Within rVV10, ZrSnTeS2Se [Cm] is found to have a V/N of 27.4 Å³ per atom.
Within r2SCAN meta-GGA, WTi5C2 [Pm, No. 6] (remark: doubtful: it includes the strain energy of another functional's geometry) is found to have a ΔE_f of -0.46 eV atom⁻¹.
Within r2SCAN+D3(BJ), Sn3Pd2 [P63/mmc, No. 194] ((10-10) plane strained biaxially by -1.5%) is found to have an electronic density of states near the Fermi level (within about 0.2 eV) of 0.293 states/eV per atom, a strain energy of 4.211 meV atom⁻¹ and a direction-averaged in-plane stress σ_ip (positive for tension) of -2.022 GPa.
Al6V2Ta3 [Cmmm, No. 65] was studied in PET-OMAD-S (machine-learned potential), where its wavenumber of the lowest-lying optical phonon at the Brillouin zone centre (negative if imaginary) equals -61.17 cm⁻¹.
W3Se2Te4 [P3m1] (+0.8% uniaxial strain along [1-100]) was studied in r2SCAN+rVV10, where its V/N equals 24.9 Å³ per atom.
Within DFT (PBEsol), cesium hexachlorotantalate [F-43m, No. 216] (remark: doubtful) is found to have a hole effective mass m_h* harmonically averaged over directions of 2.243 m_0.
Within r2SCAN+D3(BJ), Hf2MoS6 [R-3] (at 2 GPa) is found to have a spin polarization near the Fermi level of 99.52 % and a maximum local spin moment of 1.610 μB.
ordered Hf1.5Ti0.5BiAs [P-3m1, No. 164] (P-3m1 ordered phase, 50% dissimilar pairs) was studied in WC (remark: doubtful: it includes the strain energy of another functional's geometry), where its ΔE_f equals -0.65 eV atom⁻¹.
CoRu3WSi5 [P4mm, No. 99] was studied in PET-OMat-S (machine-learned potential), where its K_0 equals 229 GPa.
Li2SiSeO6 [R3] (on the lattice of Li2SiTeO6) was studied in r2SCAN meta-GGA, where its elastic tensor component C13 equals -3.59 GPa, its elastic tensor component C33 equals 88.85 GPa, its elastic tensor component C44 equals 16.71 GPa and its polycrystalline Poisson's ratio ν (Hill average) equals 0.227.
ordered In0.5Al0.5Sb [R3m, No. 160] ((0001) plane strained biaxially by -2%) was studied in r2SCAN meta-GGA, where its ε_⊥ (normal to the (0001) plane) equals 1.121 %.
Within SevenNet-0+D3(BJ) (machine-learned potential), Ga4BAs2Sb3 [Imm2, No. 44] (remark: without LO-TO splitting) is found to have a highest phonon wavenumber at q = 0 (without LO–TO splitting) of 556 cm⁻¹.